formula & space group & system & functional & computed band-gap energy [eV] \\
\hline
Cd3Be2STe4 & Cm & +4.5% shear strain between [010] and [100] & LDA & 0.98 \\